At the r²SCAN level, a periodically ordered alloy containing 1 Re_Ru per 16 Ru lattice sites in Ru (ruthenium) (P6$_{3}$/mmc) (neutral Ru15Re cell of symmetry P-6m2, in tension along [0001], other stresses relaxed) shows a d(Ru–Ru) (most elongated Ru–Ru bond, tensile strain ε = 15%) of 3.122 angstrom.